Crystal	Space group	Case	Method	Remark	Result
Ga3PAsSb	P3m1	-	MACE-MPA-0 (machine-learned potential)	-	volume 24.7 Å³/atom
WMoN(110) surface	I4₁md	slab thickness = 4.5 Å	LDA	doubtful: it includes the strain energy of another functional's geometry	surface energy 3.23 J/m2
CrVO3	R3c	-	PBEsol	not the ground state	density of states within about 0.4 eV of the Fermi level 0.680 states/eV per atom; spin polarisation near the Fermi level 63.79 %; largest spin moment on one atom 2.929 μB
MgCaO₂	R3̄m	neutral magnesium-site vacancy (V_Mg), periodic cell with 28 atoms	PBEsol	-	theoretical widest gap near the Fermi level 4.633 eV; theoretical gap between filled and empty levels 0.000 eV